Q: What does HSE06 give for IrVO$_{5}$ (C2/c, #15)?
A: The calculated minimum direct band gap is 1.34 eV.

Task: estimate the HSE06 result for RbLaF$_{4}$ (Pnma, #62).
Answer: calculated minimum direct band gap 9.21 eV and calculated band gap in the presence of spin-orbit coupling 9.08 eV

Task: estimate the GW (G₀W₀@r2SCAN) result for fersmite (calcium metaniobate).
Answer: calculated minimum direct band gap 5.89 eV, quasiparticle renormalization factor Z at the VBM 0.76, Z(CBM) 0.79, calculated band gap in the presence of spin-orbit coupling 5.79 eV and calculated smallest same-k valence-to-conduction gap with SOC 5.89 eV

Q: What does HSE06 give for C30H22Br8Cd2N4O12 (P-1)?
A: The calculated minimum direct band gap is 4.44 eV and the calculated band gap in the presence of spin-orbit coupling is 4.42 eV.

Q: What does r2SCAN+U give for Co$_{3}$Ti(PO$_{4}$)$_{4}$ (Pm, #6)?
A: The calculated minimum direct band gap is 0.84 eV.

Task: estimate the HSE06 result for NdZnSbO (P4/nmm) (remark: 4f levels left out).
Answer: calculated minimum direct band gap 0.83 eV

Q: What does HSE06 give for CsClF$_{4}$ (I4/mcm, #140)?
A: The calculated minimum direct band gap is 5.71 eV and the calculated band gap in the presence of spin-orbit coupling is 5.57 eV.

Task: estimate the r2SCAN+rVV10 result for C$_{6}$H$_{22}$Cl$_{4}$N$_{2}$Sn (P$\bar{1}$, #2).
Answer: calculated minimum direct band gap 4.91 eV and calculated band gap in the presence of spin-orbit coupling 4.91 eV